DFT results

We ran HSE06 on Sc on Si's site next to vanadium (V, which isn't a vacancy) on Si's site in 4H-SiC (P63mc) (4H polytype, charge -1, spin 1/2, on the quasi-cubic site of Si and the quasi-cubic site of Si, about C1 symmetry, nucleus: V with 4 C at 1.88 to 2.00 Å, part of the defect and with the most spin) (remark: not checked against measurements) and found that its quadrupole coupling eQVzz/h of ⁵¹V is -4.62 MHz and its field-gradient asymmetry η is 0.42.